Calculated properties

DFT (r2SCAN) run on InWO4 (P-3m1) finished: formation energy = -2.01 eV per atom
DFT (r2SCAN) run on PbBi2S4 (R-3m), no spin finished: shear modulus = 16.9 GPa, Young's modulus = 41.8 GPa
DFT (r2SCAN) run on (100)-oriented Li2CdSiTe4 surface (I-4) finished: ionization potential = 5.46 eV
DFT (r2SCAN) run on AlNb3O6 (P6322) finished: electronic permittivity = 8.87, lowest optical vibration at Γ = 93 cm⁻¹, highest vibration at Γ, with the longitudinal shift = 749 cm⁻¹
r²SCAN+rVV10 run on KMg2BiSe (P2_1/m) finished: volume = 30.3 Å³ per atom
r²SCAN+rVV10 run on (001)-oriented beta-vanadium(V) oxide surface finished: ionization potential = 9.09 eV
DFT (r2SCAN) run on spinel ZnSc2O4 finished: lattice thermal conductivity along a at 300 K by the Boltzmann equation in r2SCAN = 15.31 W/(m K), lattice thermal conductivity along b at 300 K by the Boltzmann equation in r2SCAN = 15.31 W/(m K), lattice thermal conductivity along c at 300 K by the Boltzmann equation in r2SCAN = 15.31 W/(m K), free path beyond which half of the heat is carried at 300 K by the Boltzmann equation in r2SCAN = 97.8 nm, mean lattice thermal conductivity with one isotope of each element at 300 K by the Boltzmann equation in r2SCAN = 15.48 W/(m K), share of the heat-carrying phonons' scattering that is by four-phonon collisions at 300 K by the Boltzmann equation in r2SCAN = 5.2 %
r²SCAN+rVV10 run on Zn2NI (Pbca), temperature: 300 finished: share of the heat-carrying phonons' scattering that is by four-phonon collisions at 300 K by the Boltzmann equation in r2SCAN = 24.5 %, free path beyond which half of the heat is carried at 300 K by the Boltzmann equation in r2SCAN = 6.8 nm
r²SCAN+U run on Ca3Mo2O7 (Cc) finished: net magnetic moment = 0.00 μB per atom
DFT (r2SCAN) run on Mn3Al2Si4 (C2) (remark: the magnetic order is undecided) finished: net magnetic moment = 0.11 μB per atom
r²SCAN+rVV10 run on zirconium diiodide (R-3m) finished: shear modulus = 19 GPa, Young's modulus = 46 GPa
DFT-PBEsol run on Th2Pt2Au2InSn (P-3m1) finished: formation energy = -0.80 eV per atom
r²SCAN+U run on RbNi2GaO6 (C2/m) finished: density = 4.36 g/cm³, energy above competing phases = 19 meV/atom
DFT (r2SCAN) run on Pd2Be17 (P-6m2) finished: calculated band gap = 0.00 eV
DFT (r2SCAN) run on antiperovskite Ca3BiN finished: bulk modulus = 59 GPa
DFT (r2SCAN) run on parawollastonite (calcium metasilicate) finished: density = 2.91 g/cm³, energy above competing phases = -28 meV/atom, cohesive energy = 6.33 eV/atom [measured: density 2.92 g/cm³ (wollastonite-2M, calculated from X-ray cell)]
rev-vdW-DF2 run on Cd3ZnSn4As8 (P-4) finished: density = 5.47 g/cm³, energy above competing phases = 5 meV/atom
AMSET without the carriers' screening of phonons (r²SCAN's bands fitted to HSE06's, with spin-orbit coupling) run on GaGe2SbTe6 (P312) finished: rate at which polar phonons scatter holes in the pure crystal at 600 K = 138.5 per ps, share of polar phonons in the pure crystal's scattering of holes at 600 K = 79 %, conductivity with 10¹⁹ holes per cm³ at 600 K by AMSET = 37 S/cm
r²SCAN+rVV10 run on Mg2ScS3 (P63/mmc) finished: bulk modulus = 87 GPa
DFT (r2SCAN) run on RbK3Ta4O12 (Im-3m) finished: formation energy = -2.90 eV per atom
DFT (r2SCAN) run on BiSn4PTe4 (I4/m) finished: net magnetic moment = 0.00 μB per atom
a photodiode's simulation (drift-diffusion, with HSE06's gap and AMSET on r²SCAN's bands) run on PbTh3O8 (P4/nbm), wavelength: 248, thickness: 2000, diameter: 80, bias: 5, gap: HSE06, bands: semilocal finished: photodiode bandwidth = 1.77 GHz, quantum efficiency at 248 nm = 100 %, bandwidth-efficiency product = 1.77 GHz, saturation current density = 266.8 A/cm²
DFT (r2SCAN) run on Rb4CaO3 (Cc) finished: density = 3.99 g/cm³, energy above competing phases = 63 meV/atom, cohesive energy = 3.24 eV/atom
DFT-PBEsol run on (001)-oriented ZrCd2 surface (I4/mmm) finished: work function = 3.83 eV